Simulation summary

With r²SCAN on HSE06 geometries, we obtain for a complex of tungsten substituting for indium and a gallium monovacancy in InGaZnO4 in P2/m (Ga and Zn ordered in rows, charge +1, spin 1/2, on the In site with 6 O at a mean 2.19 Å, about C1 symmetry, nucleus: O with 2 Ga at 1.90 to 1.91 Å and 1 Zn at 2.00 Å, 2.61 Å from the atom with the most spin) (remark: not fully relaxed; in a test radical the isotropic part was over 25% off the all-electron value) an isotropic hyperfine interaction with the oxygen-17 nucleus of -5.44 MHz and an A_dip(¹⁷O) (A∥ = A_iso + 2A_dip) of -7.33 MHz.

With DFT (r2SCAN), we obtain for silver substituting for silicon in low quartz (SiO2) (charge -1, atom: Si with 4 O at 1.59 to 1.64 Å, 3.3 Å from the defect) a ground-state partial charge on silicon from Bader analysis of 3.21 e and a Δq_Bader(Si) relative to the pristine bulk of -0.02 e.

With one-shot HSE06 on r²SCAN+rVV10 orbitals and geometries, we obtain for an M-phase (P21/c) HfO2 (-101) film with 8 layers of metal ions and vacuum on both sides (with 1 HCl taken up on each face per 35 Å² cell) (remark: not checked against measurements; sensitive to the arrangement of H) a change in ionization potential relative to the bare film (from the bulk VBM, averaged over both surfaces) of 1.09 eV.

Calculations on CH3C(O)2CHC(CH3)O* → CH3C(O)2CHC(CH2)O* + H* on Ru(10-11) with optB88-vdW//rev-vdW-DF2 (remark: the same calculation in rev-vdW-DF2 missed its lab check) yield an energy barrier for the surface reaction from the adsorbed initial state of 0.35 eV.